{"compound": "reduced-density amorphous InGaZnO4 (ρ = 5.53 g cm⁻³)", "system": "In atom (bonded to 6 O; 3.83 Å from the defect) at an O vacancy (charge 0; the missing O was bonded to 2 In and 2 Zn; nearest metals In at 1.6 Å, In at 1.9 Å, Zn at 2.4 Å, Zn at 3.1 Å and Ga at 3.6 Å)", "method": "LAK on r2SCAN geometries", "remark": "such values missed their lab check, which had only other elements; a learned potential made the glass; the sign means little, as η is near 1", "quadrupole coupling constant C_Q of ¹¹⁵In [MHz]": 114}
{"compound": "near-interface V_O at the 4H-SiC(11-20)/SiO2 interface", "system": "z = 2.2 Å into a-SiO2 (z = 0 at interface 2), bonding neighbors: 2 Si", "method": "HSE06", "remark": "one site in one model; a metastable level; not converged with the cell's size; this method missed its lab check", "(+2/+1) charge transition level above the VBM of 4H-SiC [eV]": 0.72, "+2/+1 transition level below the CBM of 4H-SiC [eV]": 2.42, "(+2/+1) charge transition level above the VBM of amorphous SiO2 [eV]": 2.87, "separation between the amorphous SiO2 conduction-band edge and the +2/+1 trap level, EC − Et [eV]": 4.60}
{"compound": "α′-Ag3In", "space_group": "Pm-3m", "system": "averaged over orientations, single crystal with fully diffuse surfaces", "method": "r2SCAN + spin-orbit coupling + a Boltzmann size-effect model", "remark": "not checked against measurements; its bulk resistivity comes from a calculation that missed its lab check", "line resistivity at 295 K (5 nm CD, aspect ratio 1) [μΩ·cm]": 24.3, "line resistivity at 295 K (10 nm CD, aspect ratio 1) [μΩ·cm]": 15.0, "line resistivity at 295 K (20 nm CD, aspect ratio 1) [μΩ·cm]": 10.3, "line resistivity at 295 K (50 nm CD, aspect ratio 1) [μΩ·cm]": 7.45}
{"compound": "parallel-plate capacitor of wurtzite-type Zn0.67Mg0.33O(0001) with both Ir(111) plates grounded", "system": "8 cation layers thick, ordered alloy with zigzag minority-cation chains, fcc Ir strained to match the film, abrupt interfaces, single domain, layers numbered from the interface the polarization points away from", "method": "r2SCAN+rVV10", "remark": "not checked against measurements", "DOS at the Fermi level in cation layer 1 [per eV per cation]": 0.046, "DOS at the Fermi level in cation layer 2 [per eV per cation]": 0.0022, "DOS at the Fermi level in cation layer 3 [per eV per cation]": 0.00035, "DOS at the Fermi level in cation layer 4 [per eV per cation]": 7.5e-05, "DOS at the Fermi level in cation layer 5 [per eV per cation]": 5.9e-05, "DOS at the Fermi level in cation layer 6 [per eV per cation]": 0.00066}
{"compound": "gas-phase dissociative ionization e⁻ + GaMe2(NHMe) → GaMe(NHMe) + CH3⁺ + 2 e⁻", "method": "B2GP-PLYP-D3(BJ)//ωB97X-D3(BJ)", "remark": "not checked against measurements", "Eth (thermochemical, 0 K) [eV]": 12.99}
{"compound": "InN", "system": "substitutional magnesium impurity at the indium site (MgIn), [defect] = 1×10²⁰ cm⁻³, q = -1, ignoring scattering from mobile carriers", "method": "HSE06 (partly with r2SCAN force constants) + T-matrix and Boltzmann transport", "remark": "the same calculation in r2SCAN missed its lab check on dopants that give free carriers; the defect's scattering is probably a little low", "mean phonon-defect scattering rate at 0.5 THz (force-constant perturbation only) [ns⁻¹]": 0.0018, "mean phonon-defect scattering rate at 1 THz (force-constant perturbation only) [ns⁻¹]": 0.035, "mean phonon-defect scattering rate at 1.5 THz (force-constant perturbation only) [ns⁻¹]": 0.20, "mean phonon-defect scattering rate at 2 THz (force-constant perturbation only) [ns⁻¹]": 0.70, "mean phonon-defect scattering rate at 3 THz (force-constant perturbation only) [ns⁻¹]": 10, "mean phonon-defect scattering rate at 4 THz (force-constant perturbation only) [ns⁻¹]": 7.4}
{"compound": "non-crystalline HfO2 with 6.7 surface OH per nm²", "system": "reaction O-H* + AlCl3 → O-AlCl2* + HCl (first ligand exchange), in-plane supercell area 1.19 nm²", "method": "ωB97M-V//r2SCAN+rVV10", "remark": "not checked against measurements; a more strongly bound state lies off this path; one patch of a glass that a learned potential made", "binding energy before reaction (negative if bound) [eV]": -2.75}
{"compound": "gaseous GaBr3(py)", "system": "name: tribromo(pyridine)gallium", "method": "PBE0-D3(BJ)//ωB97X-D3(BJ)", "remark": "not checked against measurements", "IP_vert [eV]": 9.29, "adiabatic ionization energy (AIE) [eV]": 8.84, "EA_v [eV]": 0.96, "adiabatic electron affinity (EA_a) [eV]": 1.44, "vertical detachment energy (VDE) of the anion [eV]": 1.77}
{"compound": "reaction 2 Ni(CH2CHCH2)2(g) + 4 SiHCl3(g) → Ni2Si(s) + 3 SiCl4(g) + 4 CH3CHCH2(g)", "method": "CCSD(T) with measured sublimation enthalpies and rev-vdW-DF2's formation energy of the solid", "ΔH_298K for the reaction [eV]": -4.55}
{"compound": "aqueous cleavage of the Ta-O bond of TaO(OH)2-OTaO(OH)2 (a cluster model of Ta2O5) by oxalic acid", "system": "3 further explicit waters, etchant at 1 mol/L", "method": "r2SCAN-D4/SMD//B3LYP-D4", "remark": "this method missed its lab check; includes the metal's uptake of water; the metal may hold too few waters; forms with a further bridge, which can be much lower, were left out", "Gibbs free energy of association of the separated reactants into the reactant complex at 25 °C [kJ/mol]": -69.1, "free energy of the product complex with respect to the isolated reactants at 25 °C [kJ/mol]": -92.8}
{"compound": "Pca2_1 Hf0.5Zr0.5O2:Si with 6.25% Si on the cation sublattice and 3.12% uncompensated O vacancies on the O sublattice", "system": "cell and ions relaxed to zero stress, single Hf15Zr15Si2O62 SQS cell", "method": "r2SCAN+rVV10", "remark": "not checked against measurements; the polar phase is strongly distorted", "a-axis length [Å]": 5.259, "cell length b [Å]": 5.031, "lattice constant c [Å]": 5.040}
{"compound": "Pca2₁ HfO2 with 18.8% Sc on cation sites, compensated by vacancies on 4.69% of O sites", "system": "0 GPa, Hf26Sc6O61 quasirandom supercell, single configuration, single domain, 1-axis on the long axis, 3-axis on the polarization vector as defined from cubic fluorite", "method": "r2SCAN", "remark": "not checked against measurements; the polar phase is strongly distorted; a more distorted form of the stress-free polar phase is lower", "e31 [C/m²]": -0.01, "e32 [C/m²]": -0.79, "e15 [C/m²]": 0.06, "e24 [C/m²]": 0.82}